First-principles data

GGA-PBE run on NbCo6Ge3Si3 (space group P6mm) finished: density of states N(E) averaged over approximately EF ± 0.4 eV = 0.649 states/eV per atom
GGA-PBEsol run on HfCo6Ge3Si3 (space group P-6m2), +0.75% uniaxial strain parallel to [11-20] finished: density of states N(E) averaged over approximately EF ± 0.4 eV = 0.676 states/eV per atom, strain energy = 0.605 meV atom⁻¹, tension-positive uniaxial stress = 2.256 GPa